Calculations on tetragonal Ga2AsP(100) [zincblende (110)] deposited on tetragonal LaOF(100) with r²SCAN+rVV10 yield a work of separation W_sep of 1.52 J/m², a shortest film–substrate distance of 1.91 Å and an interfacial dipole of 2.66 eV. With r²SCAN+rVV10, we obtain for orthorhombic Cu3Sn(021) deposited on antiperovskite Na3OCl(100) (remark: this method failed a lab check: work of separation) a work of separation W_sep of 1.08 J/m². With r²SCAN+rVV10, we obtain for tetragonal BaTiO3(100) deposited on spinel Co3O4(100) a work of separation W_sep of 2.37 J/m² and a shortest film–substrate distance of 1.78 Å. Calculations on TiAl(101) on a Ni2B(101) substrate with r²SCAN+rVV10 (remark: this method failed its lab check) yield a work of separation W_sep of 4.55 J/m², a work of adhesion (capped at twice the metal surface energy) of 4.09 J/m² and an equilibrium wetting angle θeq of 0 deg. With r²SCAN+rVV10, we obtain for monoclinic As2Te3(001) deposited on zircon-type TbAsO4(100) a work of separation W_sep of 0.31 J/m², a shortest film–substrate distance of 2.82 Å and an interfacial dipole of -0.22 eV. With r²SCAN+rVV10, we obtain for cubic Ba3SnO(111) deposited on fluorite CaF2(111) (remark: this method failed a lab check: work of separation) a work of separation W_sep of 0.79 J/m². With r²SCAN+rVV10, we obtain for tetragonal GeO2(110) deposited on rhombohedral Ag3AsSe3(11-20) a work of separation W_sep of 0.50 J/m², a shortest film–substrate distance of 2.34 Å and an interfacial dipole of 0.83 eV. With r²SCAN+rVV10, we obtain for Sn(100) on a PbF2(110) substrate (remark: this method failed a lab check: a work of adhesion's change between two substrates) a work of separation W_sep of 0.33 J/m², a work of adhesion (capped at twice the metal surface energy) of 0.33 J/m² and an equilibrium wetting angle θeq of 116 deg. Calculations on trigonal CaSb2O6(10-11) deposited on orthorhombic TlI(010) with r²SCAN+rVV10 yield a work of separation W_sep of 0.43 J/m², a shortest film–substrate distance of 2.69 Å and an interfacial dipole of 0.69 eV. Calculations on CsCl-type PrCd(110) deposited on trigonal BaMg2P2(0001) with r²SCAN+rVV10 (remark: this method failed a lab check: work of separation) yield a work of separation W_sep of 1.30 J/m². With r²SCAN+rVV10, we obtain for monoclinic TaAs2(20-1) deposited on orthorhombic antiperovskite Sr3SiO(100) (remark: this method failed a lab check: work of separation) a work of separation W_sep of 1.38 J/m². With r²SCAN+rVV10, we obtain for Ga(010) on Ta-ended TaN(0001) (ε-TaN structure) a work of separation W_sep of 4.31 J/m², a work of adhesion (capped at twice the metal surface energy) of 2.64 J/m², an equilibrium wetting angle θeq of 0 deg and a metal–substrate distance of 1.85 Å.